{"formula": "Ga2Nb", "sg": "P6/mmm, no. 191", "xc": "DFT-LDA", "lowest optical phonon frequency at Γ (imaginary shown as negative) [cm-1]": 83.17}
{"formula": "C2MoSi", "sg": "P3m1, no. 156", "xc": "GGA-PBEsol", "mean atomic volume [A^3/atom]": 11.4}